DFT results

ordered Co₂NiAl₂.₅In₀.₅ (space group I4/mmm, No. 139) by DFT (LDA) (remark: doubtful: it includes the strain energy of another functional's geometry) → mixing energy relative to Co₂NiAl₃ and Co₂NiIn₃ in the P4/mmm structure 38.91 meV per atom
Co4Ni2AlIn5 (space group I4/mmm) by DFT-PBEsol (remark: doubtful: the cell and its end members may not have kept one structure) → mixing energy relative to Co₂NiAl₃ and Co₂NiIn₃ in the P4/mmm structure 28.20 meV per atom